Computed values

α-cristobalite SiO2(101) with a surface Si-H density of 4.9 nm⁻², reaction Mo(CO)6 → Mo(CO)5* + CO, 1.63 nm² supercell | HSE06-D3(BJ)//r²SCAN+rVV10 (remark: r2SCAN+rVV10 missed its lab check on barriers; a lower path may exist; the saddle may be that of another motion) | reaction barrier from the adsorbed state 1.53 eV | apparent activation energy relative to the separated reactants 1.03 eV
TiN(111) fully covered by NH groups sitting where the next N atoms would be, reaction Ru(dmbd)(CO)3 → Ru(dmbd)(CO)2* + CO (Ru(dmbd)(CO)3 = tricarbonyl(2,3-dimethylbutadiene)ruthenium), 0.93 nm² supercell | optB88-vdW//r²SCAN+rVV10 (remark: r2SCAN+rVV10 missed its lab check on barriers; the saddle may be that of another motion) | reaction barrier from the adsorbed state 1.48 eV | apparent activation energy relative to the separated reactants 0.71 eV
a-HfO2 slab with 6.7 surface OH per nm², reaction OctSH → C8H17S* + H* (by S-H scission; OctSH = 1-octanethiol), 2.39 nm² supercell | optB88-vdW//r²SCAN+rVV10 (remark: r2SCAN+rVV10 missed its lab check on barriers; one patch of a glass that a learned potential made) | reaction barrier from the adsorbed state 0.43 eV | apparent activation energy relative to the separated reactants -1.24 eV